First-principles data

[rev-vdW-DF2] AlH2(EtCp) adsorbed on Al/Ru-terminated RuAl(110) (remark: an adsorbate's ring lies on the surface, and has nearly left its metal): shortest bond from adsorbate Al to surface Ru = 2.45 Å, shortest bond from adsorbate Al to surface Al = 2.56 Å, shortest bond from adsorbate C to surface Ru = 2.23 Å, shortest bond from adsorbate H to surface Ru = 1.70 Å, longest C-C bond length within the adsorbate = 1.54 Å, Al-C bond length within the adsorbate = 2.04 Å